Task: estimate the DFT (LDA) result for a neutral Mo vacancy defect (11-fold site) in Mo3Al8 [C2/m] (33-atom cell, Al-rich) (remark: doubtful: it includes the strain energy of another functional's geometry).
Answer: formation energy 1.31 eV

Task: estimate the DFT (PBE) result for a neutral O interstitial in HfZr2SiO8 [I-4] (24-atom cell, from the pure elements) (remark: doubtful: it includes the strain energy of another functional's geometry).
Answer: formation energy 2.65 eV

Q: What does DFT (r2SCAN) give for a neutral Ga vacancy defect in InGaCuO4 [R3m] (28-atom cell, from the pure elements) (remark: doubtful: it includes the strain energy of another functional's geometry)?
A: The formation energy is 5.52 eV.

Q: What does SevenNet-0 (machine-learned potential) give for a neutral S interstitial in CuGaSTe [R3m] (28-atom cell, from the pure elements)?
A: The formation energy is 0.79 eV.

Q: What does DFT (LDA) give for a neutral N vacancy defect in rocksalt TiN (32-atom cell, Ti-rich) (remark: doubtful: it includes the strain energy of another functional's geometry)?
A: The formation energy is -0.97 eV.

Task: estimate the DFT (PBEsol) result for a neutral Ge vacancy defect in MgGeCS [Pmm2] (32-atom cell, from the pure elements) (remark: doubtful).
Answer: formation energy 5.24 eV

Task: estimate the DFT (PBEsol) result for a neutral interstitial C atom in TiNb2Al9 [C2/m] (36-atom cell, from the pure elements).
Answer: formation energy 0.81 eV

Task: estimate the DFT (PBEsol) result for a neutral O vacancy defect (next to 2 Ge and 1 Si) in ordered Ge0.5Si0.5O2 [P2_1/c] (36-atom cell, from the pure elements).
Answer: formation energy 5.05 eV

Task: estimate the DFT (PBE) result for a neutral Pb vacancy defect in rocksalt PbTe (32-atom cell, Te-rich) (remark: doubtful).
Answer: formation energy 1.06 eV

Task: estimate the r2SCAN+rVV10 result for a neutral O interstitial in ordered InAl0.5Ga0.5O3 [R3] (40-atom cell, from the pure elements) (remark: doubtful: it includes the strain energy of another functional's geometry).
Answer: formation energy 2.15 eV

Q: What does r2SCAN+SOC give for a neutral B vacancy in WB4 [Immm] (under +1.5% of biaxial strain in the (001) plane, 40-atom cell, W-rich) (remark: doubtful: it includes the strain energy of another functional's geometry)?
A: The formation energy is 2.21 eV.

Q: What does MACE-MPA-0 (machine-learned potential) give for a neutral Zn vacancy defect in wurtzite ZnO [P6_3mc] (36-atom cell, Zn-rich)?
A: The formation energy is 4.25 eV.

Q: What does DFT (PBEsol) give for a neutral interstitial O atom in TaNbN [P31m] (27-atom cell, from the pure elements)?
A: The formation energy is -1.38 eV.

Q: What does DFT (PBE) give for a neutral C vacancy in 2H-SiC [P63mc] (36-atom cell, Si-rich)?
A: The formation energy is 4.20 eV.

Q: What does PET-OMAD-S (machine-learned potential) give for a neutral Sb vacancy defect in Al3As2Sb [I-4m2] (30-atom cell, from the pure elements)?
A: The formation energy is 2.31 eV.

Q: What does DFT (LDA) give for a neutral In interstitial in zincblende InSb [F-43m] (32-atom cell, In-rich) (remark: doubtful: it includes the strain energy of another functional's geometry)?
A: The formation energy is 0.62 eV.

Task: estimate the PBE+D3(BJ) result for a neutral Te-on-Se antisite in Ga2TeSe [P-6m2] (32-atom cell, from the pure elements).
Answer: formation energy 0.45 eV

Task: estimate the DFT (r2SCAN) result for a neutral S interstitial in Mg6SeSTe4 [C2/m] (36-atom cell, from the pure elements) (remark: doubtful: it includes the strain energy of another functional's geometry).
Answer: formation energy 0.59 eV

Task: estimate the DFT (r2SCAN) result for a neutral Au-on-La antisite defect (site 2 of 2) in LiLa4AuO8 [Cmmm] (28-atom cell, from the pure elements) (remark: doubtful: it includes the strain energy of another functional's geometry).
Answer: formation energy 9.09 eV

Q: What does DFT (r2SCAN) give for a neutral C-on-Ge antisite defect in a sheet of GeC (32-atom cell, Ge-rich)?
A: The formation energy is -0.59 eV.

Task: estimate the RPBE result for a neutral O vacancy defect (site 6 of 6) in ordered Hf0.25Zr0.75O2 [Pmm2] (24-atom cell, from the pure elements) (remark: doubtful: it includes the strain energy of another functional's geometry).
Answer: formation energy 5.40 eV

Q: What does DFT (PBE) give for a neutral P interstitial in Na2PS3 [C2/m] (36-atom cell, from the pure elements) (remark: doubtful: it includes the strain energy of another functional's geometry)?
A: The formation energy is 3.61 eV.

Q: What does SevenNet-l3i5+D3(BJ) (machine-learned potential) give for a neutral In interstitial in In4N3P [P-43m] (32-atom cell, from the pure elements)?
A: The formation energy is 2.41 eV.

Task: estimate the DFT (LDA) result for a neutral interstitial H atom in ordered In0.5Ga0.5S [P-6m2] (32-atom cell, from the pure elements) (remark: doubtful: it includes the strain energy of another functional's geometry).
Answer: formation energy 1.05 eV

Q: What does SevenNet-0 (machine-learned potential) give for a neutral Ga vacancy defect (next to 1 S and 3 Te) in Ga2Te2S [Cc] (40-atom cell, from the pure elements)?
A: The formation energy is 1.25 eV.

Q: What does MACE-MPA-0 (machine-learned potential) give for a neutral S-on-W antisite defect in WTaS2Se2 [P-6m2] (24-atom cell, from the pure elements) (remark: doubtful: it includes the strain energy of another functional's geometry)?
A: The formation energy is 4.37 eV.

Q: What does vdW-DF give for a neutral Na interstitial in ordered NaCl0.5Br0.5 [R-3m] (28-atom cell, from the pure elements) (remark: doubtful: it includes the strain energy of another functional's geometry)?
A: The formation energy is 2.83 eV.

Task: estimate the SevenNet-l3i5 (machine-learned potential) result for a neutral Pb vacancy in Ru4Pb4O13 [I-4m2] (42-atom cell, from the pure elements).
Answer: formation energy 2.11 eV

Task: estimate the PBE+D3(BJ) result for a neutral H interstitial in wurtzite CuI [P63mc] (36-atom cell, I-rich) (remark: doubtful: it includes the strain energy of another functional's geometry).
Answer: formation energy 0.78 eV

Q: What does DFT (PBE) give for a neutral B vacancy in Na3BN2 [P21/c] (24-atom cell, from the pure elements)?
A: The formation energy is 4.61 eV.

Task: estimate the MS2 result for a neutral Ge vacancy defect (site 1 of 2) in ordered Ge0.375Si0.625 [Amm2] (under +4.5% of biaxial strain in the (001) plane, 32-atom cell, Ge-rich) (remark: doubtful: it includes the strain energy of another functional's geometry).
Answer: formation energy 4.21 eV

Q: What does DFT (PBE) give for a neutral O vacancy defect (next to 2 Hf and 1 Zr) in ordered Hf0.5Zr0.5O2 [Cmmm] (24-atom cell, from the pure elements)?
A: The formation energy is 6.84 eV.